Simulation summary

crystal, symmetry, case, theory, remark, result
cyclo-CCCH2CHCHCHCH2CH adsorbed on Rh(111), -, -, RPBE//rev-vdW-DF2, the same calculation in rev-vdW-DF2 missed its lab check, "E_f (vs. CH4(g), H2(g)) 10.18 eV"
gas-phase ligand exchange Ni(CH2CHCH2)Cp + AlH3 → NiH(CH2CHCH2) + AlH2Cp, -, -, ωB97M-V//ωB97X-D3(BJ), -, quantum tunnelling correction factor at 100 °C from the Eckart model for the highest transition state 1; quantum tunnelling correction factor at 200 °C from the Eckart model for the highest transition state 1; quantum tunnelling correction factor at 300 °C from the Eckart model for the highest transition state 1; quantum tunnelling correction factor at 400 °C from the Eckart model for the highest transition state 1
scission of surface-bound CH3NH into surface-bound CH3 and NH on the Al/Ir termination of IrAl(110), -, -, r²SCAN+rVV10//rev-vdW-DF2, not checked against measurements, energy of reaction with all species adsorbed separately -0.14 eV
Mg3FeAl9Si5, P-62m, r2SCAN structure, DFT-PBEsol, -, Fermi velocity averaged over the Fermi surface 5.40 ×10⁵ m/s
reaction [Ag(H2O)4]⁺ + C3H2O4²⁻ ⇌ [Ag(C3H2O4)(H2O)]⁻ + 3 H2O in aqueous solution, -, "ligand, in any protonation state: malonate", PBE0-D3(BJ)/SMD//B3LYP-D4 with 12 explicit outer waters, the same calculation in ωB97M-V/SMD missed its lab check; the method's mean absolute error on like measurements is 2.2 log units, log stability constant (log₁₀ K) at 25 °C 2.1
SiHI bound to the silicon-terminated (10-11) face of hexagonal-phase MoSi2, -, -, r²SCAN+rVV10//rev-vdW-DF2, "the same calculation in rev-vdW-DF2 missed its lab check; the surface itself rearranges; some starts fell apart, so it may be short-lived", "energy of formation from SiH4(g), HI(g) and H2(g) -1.90 eV"
gas-phase dissociation Pt(CO)2(NCMe) → Pt(CO)(NCMe) + CO, -, NCMe: acetonitrile, B2GP-PLYP-D3(BJ)//ωB97X-D3(BJ), not checked against measurements, 0 K bond dissociation energy 0.69 eV
gas-phase dissociation RuCpEt(CO)2⁺ → RuCp(CO)2⁺ + C2H5, -, -, ωB97M-V//ωB97X-D3(BJ), not checked against measurements, fragmentation energy at 0 K 1.38 eV